Calculated properties

With rev-vdW-DF2, we obtain for MgCp2 adsorbed on bare TiN(100) (coverage 0.86 per nm², intact) (remark: partly dissociated, with a bond stretched by over 18%) a shortest bond from adsorbate Mg to surface N of 2.09 Å.